r²SCAN gives Si: the Si(001) surface with 1 B, 2 Cl and 2 H added, structure a23942 an energy relative to the initial configuration of -0.06 eV.